Computed values

| Compound | Symmetry | System | Theory | Remark | Result | experiment |
|---|---|---|---|---|---|---|
| monoclinic SnHgTl2S4 | C2 | - | r2SCAN | - | computed direct band gap 1.769 eV | - |
| tetragonal AgAuLa | I4mm | - | vdW-DF | - | volume per atom 25.5 Å3/atom | - |
| tetragonal Bi8AuZnRh2 | I4/mmm | - | PBEsol | - | volume per atom 26.0 Å3/atom | - |
| tetragonal ZnRh2Fe | P4/mmm | - | PET-OMat-S (machine-learned potential) | - | softest optical mode frequency at q = 0 (negative if unstable) 133.4 cm-1 | - |
| TiW2CrN4 | P3m1 | P3m1 order with 9% unlike pairs | r2SCAN | - | average DOS within approximately ±0.4 eV of the Fermi level 0.529 states/eV per atom | - |
| K2NiF4-type FeSr2O4 | - | ↑↓↑↓ spin order | HSE06 | - | computed energy band gap 0.52 eV | - |
| O1-NiO2 | P-3m1 | [1-100] axis strained uniaxially by -0.8% | r2SCAN+D3(BJ) | - | volume per atom 9.7 Å3/atom | - |
| trigonal Ga3AuSc2 | P3m1 | - | HSE06 | doubtful: it includes the strain energy of another functional's geometry | formation energy -0.73 eV atom⁻¹ | - |
| monoclinic CaGe2O5 | - | - | AK13 | doubtful | hole effective mass mh* harmonically averaged over directions 3.120 m₀ | - |
| triclinic MoVB2 | P-1 | - | RPA@r2SCAN | - | total energy with respect to the Amm2-ordered phase 13.97 meV atom⁻¹ | - |
| tetragonal ordered Sr0.5Ca0.5ZrO3 | P4/mmm | - | evGW0@r2SCAN | - | onset energy of strong light absorption (abs. coeff. 10/μm) 6.356 eV; power reflection coefficient at 589 nm 10.41 %; refractive index n (λ = 589 nm) 1.953; optical extinction coefficient at a wavelength of 589 nm 0.000; refractive index n (λ = 193 nm) 2.659; optical extinction coefficient at a wavelength of 193 nm 0.188 | - |
| orthorhombic NiBeMg5O8 | Immm | - | PBEsol | doubtful | hole effective mass mh* harmonically averaged over directions 3.248 m₀ | - |
| monoclinic ordered CdHf0.5Zr0.5N2 | P2/m | - | PET-MAD-S 1.6 (machine-learned potential) | - | softest optical mode frequency at q = 0 (negative if unstable) 83.75 cm-1 | - |
| orthorhombic Ni4ZrHf2Si4 | Immm | - | HSE06 | - | volume per atom 13.9 Å3/atom | - |
| rhombohedral Zr2SnSrO6 | R3 | P = 4 GPa | DD-r2SCANH | - | computed direct band gap 4.628 eV | - |
| La4Sc3InO12 | P-1 | - | HSE06 | - | computed energy band gap 5.99 eV | - |
| trigonal YbBr2 | P-3m1 | - | rVV10 | doubtful: two programs disagree under rVV10 | computed energy band gap 0.41 eV | - |
| bcc Rb | - | - | PBEsol | - | unit-cell parameter a 5.562 angstrom; density 1.650 g/cm3; mean NN distance 4.817 angstrom; minimum distance from Rb to any other atom 4.817 angstrom | a = 5.59 Å (bcc), density = 1.532 g/cm³ (at STP) |
| tetragonal ordered Rb0.5K0.5CuC2 | P-4m2 | P = 4 GPa | HSE06 | - | computed energy band gap 2.66 eV | - |
| orthorhombic Al2PtCo3Ir2 | Pmmm | biaxially strained by -0.5% in the (001) plane | HISS | - | average DOS within approximately ±0.2 eV of the Fermi level 0.223 states/eV per atom; spin polarization ratio near the Fermi energy -19.59 %; highest spin moment of any atom 2.188 μB | - |
| triclinic W2BiCuO8 | P1 | P = 10 GPa | PBEsol | - | longest Bi–neighbour distance in the first coordination sphere 2.388 angstrom; dilatation ΔV/V -14.72 % | - |
| Ba2FeTaO6 | P4/mmm | P4/mmm order with 67% unlike pairs | PBEsol | not the ground state | total magnetic moment per atom 0.43 μB per atom | - |
| orthorhombic In6AsSb5 | Pmmm | - | r2SCAN | - | volume per atom 26.5 Å3/atom | - |
| trigonal Co7Ir5 | P3m1 | - | LDA | not the ground state | average DOS within approximately ±0.4 eV of the Fermi level 1.310 states/eV per atom; spin polarization ratio near the Fermi energy 0.27 %; highest spin moment of any atom 1.576 μB | - |
| trigonal Bi2CaO6 | P-31m | - | r2SCAN | - | volume per atom 14.8 Å3/atom | - |
| triclinic SnZnCu2S2Se2 | P1 | P1 ordering, 50% unlike pairs | MS-B86bl | - | computed energy band gap 0.00 eV | - |
| hexagonal WC | P-6m2 | +1.5% biaxial strain in the (11-20) plane | LDA | - | average DOS within approximately ±0.2 eV of the Fermi level 0.145 states/eV per atom; energy relative to the unstrained structure 12.88 meV atom⁻¹; average of the two in-plane principal stresses (tension taken as positive) 13.58 GPa | - |
| tetragonal CdB2O4 | I4/m | [001] axis strained uniaxially by -3.6% | LDA | - | volume per atom 9.2 Å3/atom | - |
| monoclinic W6TaHf2 | C2/m | constrained to the Ti2TaW6 lattice | r2SCAN | - | mean NN distance 2.718 angstrom; ⟨d⟩ from the Hf site to its 14 NNs 2.940 angstrom | - |
| tetragonal ZrLi4S4 | I-42m | - | PBE0-1/3 | - | computed direct band gap 5.622 eV; optical transition energy (median) 8.568 eV | - |
| Co5Ge | P-3m1 | at 5 GPa | PBEsol | - | total magnetic moment per atom 1.11 μB per atom | - |
| SrO6Br2 | C2/c | - | r2SCAN | - | computed direct band gap 4.685 eV | - |